Computed values

crystal  symmetry  case  theory  remark  result
CsAuTe  #51  (001) surface plane, thickness t = 14.5 Å  PBEsol+D3(BJ)  doubtful: it includes the strain energy of another functional's geometry  E_surf 0.3 J/m²
Ta₂VNi₆Zn₃  #65  -  GGA-PBEsol  -  ΔH_f -0.3 eV/atom
CdHg2Te3  Cc  (010) surface, 13.8 Å film  HISS  -  ionisation energy 5.6 eV
Fr₅CuO₂Po  #123  Cl on the Po site, 1 out of 4  GGA-PBEsol  -  substitution energy E_sub -0.8 eV
Cd₂Zn₃O₅  #44  Al on the Zn site (site 1 of 2), 1 out of 9  r2SCAN+D4  doubtful: it includes the strain energy of another functional's geometry  substitution energy E_sub -3.6 eV
IrRhCoCu  P3m1  -  HSE06 hybrid DFT  doubtful: it includes the strain energy of another functional's geometry  ΔH_f 0.0 eV/atom
Cu2GeS3  Imm2  Au substituting for Ge, 1 in 5  GGA-PBEsol  -  electronic density of states near the Fermi level (within about 0.4 eV) 0.308 states/eV per atom
Bi₂Ge₂O₇  #12  (110) surface plane, thickness t = 5.7 Å  GGA-PBEsol  -  E_surf 0.7 J/m²
ScHf₃Pt₂  #26  (110) surface plane, thickness t = 7.9 Å  r2SCAN meta-GGA  -  E_vac − E_F 3.3 eV
C15 NbCo₂  -  Sn on the Co site, 1 out of 16  DFT-LDA  -  electronic density of states near the Fermi level (within about 0.4 eV) 1.484 states/eV per atom
HfZr2SiC4  P3m1  (11-20) surface, 3.4 Å film  r2SCAN meta-GGA  -  ionisation energy 3.8 eV
Ti3CS  Cmcm  -  MGGAC  -  electronic density of states near the Fermi level (within about 0.4 eV) 0.424 states/eV per atom
ZrNbNO₃  #4  neutral O vacancy (next to 2 Nb and 1 Zr), calculated in a cell of 24 atoms  HSE06 hybrid DFT  -  mean radial shift ⟨Δr⟩ of the defect's first neighbours (negative if inward) 0.021 Å; maximum host-atom displacement 0.110 Å
Nb₂Fe  #139  -  GGA-PBEsol  -  volume 15 Å^3/atom
SrNbIr  #129  -  r2SCAN meta-GGA  -  volume 25 Å^3/atom
MgSbTe₂Br  #12  -  MACE-MPA-0 (machine-learned potential)  -  volume 34 Å^3/atom